Simulation summary

PBE predicts that Li₂AlBZrO₆ (R3m) has a hole effective mass (harmonic mean over directions) of 1.778 mₑ. PBE gives Ge2SiN4 (P21/m) (-0.8% biaxial strain in the (010) plane) an a of 7.905 angstrom, a b lattice parameter of 3.069 angstrom, a c of 7.935 angstrom, a crystallographic density D_x of 4.549 g/cm^3, a mean nearest-neighbor separation of 1.789 angstrom and a d_min(Ge–first shell) of 1.844 angstrom. SevenNet-0 (machine-learned potential) gives Au ((001) biaxial strain, ε = +1.5%) a strain energy of 0.920 meV atom⁻¹ and a direction-averaged in-plane stress σ_ip (positive for tension) of 0.536 GPa. PBE+D3(BJ) gives AlB₅P₆ (P-6m2) a lowest zone-center optical phonon frequency (negative if imaginary) of -432.9 cm⁻¹. PBE gives ZrTaNbN₃ (Imm2) (uniaxial strain ε = +1% along [100]) a density of states within about 0.2 eV of the Fermi energy of 0.389 states/eV per atom, a strain energy of 1.245 meV atom⁻¹ and a uniaxial stress (+ tensile, − compressive) of 3.420 GPa. GFN1-xTB (tight binding) predicts that Ti₂O₃ (R-3m) (pressurized to 6 GPa) has a computed min. direct gap of 0.589 eV. r2SCAN predicts that Sr₂PbTi₃O₉ (P4/mmm) ((001) biaxial strain, ε = -1%) (remark: doubtful) has a hole effective mass (harmonic mean over directions) of 1.389 mₑ. PBEsol predicts that ordered W₀.₂₅Mo₀.₇₅O₂ (P2/m) has an E_form of -2.0 eV atom⁻¹. LDA predicts that Ga₂Al₂N₃P (Pmm2) (remark: without LO-TO splitting) has a maximum zone-center phonon frequency (no LO-TO splitting) of 685 cm⁻¹. rigid-ion Morse (force field) gives Sr₂TiSnO₆ (P4/mmm) a lowest zone-center optical phonon frequency (negative if imaginary) of 27.77 cm⁻¹. r2SCAN predicts that AlCu (R-3m) has an a of 2.741 angstrom, a c of 12.27 angstrom, a crystallographic density D_x of 5.649 g/cm^3 and a mean nearest-neighbor separation of 2.586 angstrom. Experimentally, AlCu (body-centered orthorhombic) has a density of 5.13 g/cm³. SevenNet-l3i5 (machine-learned potential) gives CrGe₂S₃ (Immm) (uniaxial strain ε = -1.2% along [001]) (remark: doubtful: it relaxed to a cell whose proportions differ from the given one's by over 8%) a strain energy of 0.221 meV atom⁻¹ and a uniaxial stress (+ tensile, − compressive) of -0.320 GPa. PBE0@PBE gives In₂Ga₂SiO₈ (C2/m) a computed E_g of 4.3 eV. LDA predicts that LiAgH₂O₂ (Pma2) (pressurized to 6 GPa) has a cell volume per atom of 8 A^3/atom. PBE gives Li₂TeO₃ (Cc) ((100) biaxial strain, ε = -1%) (remark: doubtful) a hole effective mass (harmonic mean over directions) of 1.918 mₑ. PBE+D3(BJ) predicts that ordered AlP₀.₄As₀.₆ (R3m) ((0001) biaxial strain, ε = -0.5%) has a hole effective mass (harmonic mean over directions) of 0.297 mₑ, a strain energy of 0.602 meV atom⁻¹ and a direction-averaged in-plane stress σ_ip (positive for tension) of -0.890 GPa. PBE predicts that Zr₅NiSb₃ (P6₃/mcm) has a cell volume per atom of 21 A^3/atom. PBEsol predicts that MgFeF4 (Cmmm) (-0.75% uniaxial strain along [001]) has a magnetic moment of 0.7 μ_B/atom. PBEsol predicts that AuTe₂I (Pmma) ((010) biaxial strain, ε = -1.5%) (remark: doubtful) has a density of states within about 0.2 eV of the Fermi energy of 0.121 states/eV per atom. LDA gives Ca₂YInSe₅ (Cmc2₁) a hole effective mass (harmonic mean over directions) of 0.696 mₑ. Stillinger-Weber (force field) gives Zn6SeS2Te3 (P31m) (+0.8% biaxial strain in the (0001) plane) a lowest zone-center optical phonon frequency (negative if imaginary) of 80.94 cm⁻¹. PBE+U predicts that CuCoMnF₆ (P-31c) has a largest local magnetic moment (spin contribution) of 4.610 μB. PET-OMat-S (machine-learned potential) gives SrCaMn₂Bi₄ (P4mm) (remark: not the ground state) a lowest zone-center optical phonon frequency (negative if imaginary) of -48.98 cm⁻¹. HSE06@PBE predicts that zinc-blende GeC (F-43m) (+2% biaxial strain in the (001) plane) has a computed min. direct gap of 4.123 eV. LDA gives Y₄InN₅ (Immm) an average electron effective mass of 0.25 mₑ. vdW-DF2 gives InBN₂ (P-6m2) an E_form of 1.0 eV atom⁻¹. PET-MAD-S 1.6 (machine-learned potential) predicts that HgZnSTe (R3m) (pressurized to 8 GPa) has a cell volume per atom of 24 A^3/atom. PBEsol gives SnSi4C5 (P3m1) (+1% uniaxial strain along [0001]) a strain energy of 1.629 meV atom⁻¹ and a uniaxial stress (+ tensile, − compressive) of 4.650 GPa. PET-OMat-S+D3(BJ) (machine-learned potential) gives Y₂InGaO₆ (P-6m2) (uniaxial strain ε = -2% along [1-100]) a strain energy of 2.533 meV atom⁻¹ and a uniaxial stress (+ tensile, − compressive) of -3.029 GPa. PBE+U gives NaCoZr₂Cl₁₁ (C2/m) (remark: doubtful) a hole effective mass (harmonic mean over directions) of 1.903 mₑ. rev-vdW-DF2 predicts that Al₃B₃N₅As (P3m1) (constrained to the Ga₃B₃N₅As lattice) (remark: doubtful) has a density of states within about 0.4 eV of the Fermi energy of 0.075 states/eV per atom. TPSS predicts that HfZr₂TiO₈ (C222) (remark: doubtful: it includes the strain energy of another functional's geometry) has an E_form of -3.4 eV atom⁻¹.